Computed values

Sn4GeSe10 (P-3m1)
functional: rVV10
density of states N(E) averaged over approximately E_F ± 0.4 eV: 0.272 states/eV per atom

ZrCuAl (P31m)
functional: HSE06
density of states N(E) averaged over approximately E_F ± 0.4 eV: 0.317 states/eV per atom

TaCu2Al (P4mm)
functional: PBEsol
density of states N(E) averaged over approximately E_F ± 0.4 eV: 0.383 states/eV per atom

ScAg2Sb (P4/mmm)
functional: HSE06
density of states N(E) averaged over approximately E_F ± 0.4 eV: 0.213 states/eV per atom